Simulation summary

| Crystal | Space group | System | Method | Remark | V/N [A^3/atom] |
|---|---|---|---|---|---|
| TaPt5 | C2/m | - | SOGGA | - | 15.1 |
| W₄Se₅S₃ | No. 8 | - | PET-MAD-S 1.6+D3(BJ) (machine-learned potential) | - | 19.8 |
| NaGaCl₃Br | No. 8 | ordered Cm structure with 44% unlike-atom pairs | MACE-MPA-0 (machine-learned potential) | doubtful: it relaxed to a cell whose proportions differ from the given one's by over 8% | 34.7 |
| Sr₂Ag₂TiSe₅ | No. 12 | - | DFT (PBEsol) | - | 23.4 |
| YAgO3 | R-3c | - | MS-B86bl | - | 12.8 |
| SbPTe | No. 129 | - | SCAN+rVV10 | - | 25.2 |
| AgBiS | No. 1 | at a pressure of 4 GPa | hybrid DFT (HSE06) | - | 24.0 |
| Mn7Co | R-3m | - | hybrid DFT (HSE06) | - | 16.4 |
| Fe₃CoAl₄ | No. 123 | - | EAM (force field) | - | 13.3 |
| AlInSi₂S₆ | No. 149 | - | HSE06+D3 | - | 21.0 |
| AgCuBi | No. 139 | uniaxially strained by +1.2% along [100] | SCAN+rVV10 | - | 19.7 |
| TaNbB₃ | No. 38 | - | DFT (PBEsol) | - | 9.9 |
| PtAg3 | Pm-3m | - | DFT (r2SCAN) | - | 16.7 |
| Cs₂UO₄ | No. 139 | +1.5% equibiaxial strain in (001) | optB88-vdW | - | 21.0 |
| Ta3Co3Cu4 | P3m1 | - | EAM (force field) | - | 13.3 |
| BaPdZn₃ | No. 221 | at a pressure of 4 GPa | MACE-MPA-0 (machine-learned potential) | - | 22.9 |